[r2SCAN+rVV10] vacuum-separated ZrO₂ (111) slab containing 8 cation planes and constructed from the non-centrosymmetric orthorhombic structure (space group Pca2_1), bulk P along [001], 4 surface oxygen per face per 46 Å² cell replaced, each by 2 fluorine atoms (remark: not checked against measurements; the k-mesh can miss a band edge): ionisation energy (polarization's positive face) = 7.36 eV, ionisation energy (polarization's negative face) = 9.26 eV, electron affinity (polarization's positive face) = 4.42 eV, electron affinity (polarization's negative face) = 6.32 eV, theoretical band gap (counting any surface states) = 2.94 eV